Simulation summary

Task: estimate the DFT-r2SCAN result for La₃FeC₄ [C2/m].
Answer: elastic constant C11 237 GPa, elastic constant C12 33.8 GPa, elastic constant C13 77.0 GPa, elastic constant C22 132 GPa, elastic constant C23 61.0 GPa and elastic constant C33 119 GPa

Q: What does DFT-r2SCAN give for CuPdPtS4 [Imma]?
A: The number of electrons in occupied 3d states per Cu atom is 9.6, the normalized first moment of the occupied Cu 3d projected density of states about EF is -2.67 eV, the number of electrons in occupied 4d states per Pd atom is 8.7, the normalized first moment of the occupied Pd 4d projected density of states about EF is -3.91 eV, the number of electrons in occupied 5d states per Pt atom is 8.2 and the normalized first moment of the occupied Pt 5d projected density of states about EF is -4.85 eV.

Task: estimate the r2SCAN+U result for V₄O₅F₇ [P1].
Answer: electron effective mass 3.20 m₀

Task: estimate the r2SCAN+rVV10 result for Ag₄Sb₃Se₈ [R3̄m].
Answer: energy width ΔE of the hyperbolic window 0.00 eV and average imaginary part of the interband relative permittivity (800–2500 nm) 5.0

Q: What does DFT-r2SCAN give for TiO(SO4) [Pnma]?
A: The me* (DOS) is 4.2 m₀, the NC (300 K) is 2.2e+20 cm⁻³, the gap to the next-higher conduction band is 0.00 eV, the mh* is 2.0 m₀, the mdh* is 5.7 m₀ and the effective density of states in the valence band at 300 K is 3.4e+20 cm⁻³.

Task: estimate the DFT-r2SCAN result for Y₄RuCd [F4̄3m].
Answer: ΔHf -0.33 eV atom⁻¹

Task: estimate the r2SCAN+rVV10 result for AcBi₃S₆ [P2₁/m].
Answer: theoretical min. direct gap (incl. SOC) 1.13 eV

Task: estimate the r2SCAN+U result for Rb₃SrPu₂O₉ [Cm].
Answer: Bader partial charge averaged over Rb sites 0.86 e, Bader partial charge averaged over Sr sites 1.64 e, Bader partial charge averaged over Pu sites 2.70 e and Bader partial charge averaged over O sites -1.07 e